[BEEF-vdW] BaAu₂InSn, (100) film, film thickness ~9 Å (remark: doubtful): density of electronic states g(E) within roughly 0.2 eV on either side of the Fermi level = 0.482 states/eV per atom
[WC] Zr2PdGa (space group P4/mmm), (110) surface, 6.4 Å film (remark: doubtful: it includes the strain energy of another functional's geometry): surface energy per unit area = 1.69 J/m^2
[r²SCAN] MgNiO₂ (space group P6̄m2): ρ_calc = 4.423 g/cm^3, mean NN distance = 1.991 Å, avg. distance from Ni to its 4 NNs = 2.017 Å
[r²SCAN+D3(BJ)] Zr₂TaSe₆ (space group C2/m), sheet, 2L: work function = 5.07 eV
[MS-PBEl] Ni₂Ag₂In₅Bi (space group P3m1), Ga on the In site (Ga_{In}) (6-fold site), on 1 of 15 sublattice sites (remark: doubtful: it includes the strain energy of another functional's geometry): substitution energy E_sub = -0.23 eV
[r²SCAN] BaSr₂Ca₃ (space group P4/mmm): lattice parameter along the a axis = 4.758 Å, c = 13.59 Å
[HSE06] LiFeO3 (space group Pnna), (100) surface, 4.8 Å film (remark: not the ground state; doubtful: the result may have an error that comes from the set-up or the analysis): largest on-site spin moment = 2.428 μB
[HSE06] W₄Cr₉ (space group R3̄m): calculated bandgap energy = 0.00 eV
[PET-MAD-S 1.6 (machine-learned potential)] In₄GaP₄As (space group I4̄m2), (100) surface plane, t_film = 8.2 Å: surface energy per unit area = 0.69 J/m^2
[PBEsol] RbCdInCl₆ (space group P312), neutral H interstitial defect (Hᵢ), 27-atom simulation cell, with respect to the elemental phases: ΔEf = 1.64 eV
[HSE06] Ru4Ir5 (space group I4/mmm), (110) surface, 11.4 Å film: density of electronic states g(E) within roughly 0.2 eV on either side of the Fermi level = 0.861 states/eV per atom
[r²SCAN] Ca5Ag (space group C2/m), neutral Ca vacancy (12-fold site), 36-atom cell: density of electronic states g(E) within roughly 0.4 eV on either side of the Fermi level = 1.007 states/eV per atom
[WC] Ta₁₀Nb, (001) film, approx. thickness: 7 Å, orientation: {510} (parent cubic basis): density of electronic states g(E) within roughly 0.2 eV on either side of the Fermi level = 1.005 states/eV per atom
[HSE06] RbGaSbH (space group P3m1), (112̄0) surface plane, t_film = 4.4 Å: ionization potential (IP) = 4.17 eV
[BLYP] Mg3SeTe2 (space group Cc): average electron effective mass = 0.19 m_0
[rVV10] RhPtAl₂ (space group P4/mmm): density of electronic states g(E) within roughly 0.4 eV on either side of the Fermi level = 0.340 states/eV per atom